crystal & case & functional & remark & result \\
\hline
zircon-type HfSiO$_{4}$ & cobalt at the hafnium position, charge -1, spin 2, about C2v symmetry, nucleus: Hf with 8 O at 2.10 to 2.28 Å, 3.49 Å from the atom with the most spin, mean of 2 alike & r2SCAN on HSE06 geometries & - & spin density integrated over the atom's Voronoi cell 0.002 electrons \\
Si-decorated Σ13 [$\bar{1}$11](431) symmetrical tilt boundary in fcc copper & on Cu sites, solute coverage 3.07 atoms/nm² & r2SCAN + Landauer transport & this method missed its lab check on pure metals' clean boundaries; may not be converged & increase in resistance-area product over the clean boundary 0.158 fΩ m²; area-specific resistance 0.300 fΩ m²; mean electron reflection probability 25.7 %; Landauer conductance divided by cross-sectional area 0.8582 ×10¹⁵ S/m² \\